InGaZnO₄ (amorphous, low density, 5.53 g/cm³), O atom (bonded to 1 In, 1 Ga and 1 Zn at 1.83 to 2.07 Å), pristine, quenched model 6 by r2SCAN (remark: such values missed their lab check; a learned potential made the glass) -> C_Q(¹⁷O) 5.16 MHz, asymmetry ηQ of the quadrupole coupling tensor 0.38